According to PBEsol on HSE06 geometries, a manganese-on-gallium substitution in gallium(III) nitride (charge -1, spin 5/2, about C3v symmetry, nucleus: Ga with 4 N at 1.90 to 1.96 Å, 3.19 Å from the atom with the most spin, mean of 6 alike) has a ⁶⁹Ga quadrupole coupling constant of -11.9 MHz and a site spin magnetisation (Voronoi-cell integration) of 0.015 electrons.
According to DD-PBE0 on HSE06 geometries, N on O's site next to interstitial H in β-Ga2O3 [C2/m] (charge +1, spin 1/2, on the O site with 3 Ga at a mean 1.87 Å, about C1 symmetry, nucleus: Ga with 5 O at 1.95 to 2.11 Å and 1 N at 1.96 Å, 1.96 Å from the atom with the most spin) (remark: this charge is never the stable one; the sign means little, as η is near 1) has a ⁶⁹Ga quadrupole coupling constant of -21.6 MHz.
At the PBEsol on HSE06 geometries level, Sb on Ga's site in InGaZnO4 [P2/m] (Ga and Zn ordered in rows, charge +1, spin 1/2, about Cs symmetry, nucleus: Ga with 5 O at 1.85 to 2.24 Å, 3.43 Å from the atom with the most spin, mean of 2 alike) (remark: this charge is never the stable one; the sign means little, as η is near 1) shows a ⁶⁹Ga quadrupole coupling constant of -14.0 MHz.